We ran r²SCAN on Al6PAs2Sb3 (P3m1) and found that its volume is 25.7 Å3/atom.